{"compound": "polar orthorhombic hafnium oxide", "space_group": "Pca2₁", "system": "Al-N pair (AlHf–NO), charge +3, spin 1/2, on the O site with 3 Hf at a mean 2.10 Å, about C1 symmetry, nucleus: Hf with 7 O at 2.08 to 2.28 Å, 3.01 Å from the atom with the most spin", "method": "HSE06", "remark": "the electron may be partly the host's own; the isotropic part lacks core polarization", "¹⁷⁷Hf Fermi contact hyperfine interaction [MHz]": 5.81, "axial part (A∥ − A_iso)/2 of the ¹⁷⁷Hf hyperfine tensor [MHz]": 0.89}